Simulation summary

formula, space group, case, method, magnetization M [μ_B/atom]
rutile VO₂, -, "(100) slab, 9.1 Å thick film", DFT-PBE, 0.33
BaSrCoMnO₅, No. 47, -, WC, 0.64
HfTiV₂O₈, No. 1, -, HSEsol, 0.17
TiCo3Al2, Pmma, -, DFT-r2SCAN, 0.21
MnCo2Au, Pmm2, "(110) surface, 6.4 Å film", DFT-PBE, 1.86
FeNi₂, No. 139, "(001) slab, 5.3 Å thick film", DFT-PBE, 1.38
RhCo₂Pt₃, No. 123, -, DFT-PBE, 0.80
Fe₂O₃, No. 167, "(0001) slab, 8.8 Å thick film", DFT-PBE, 0.80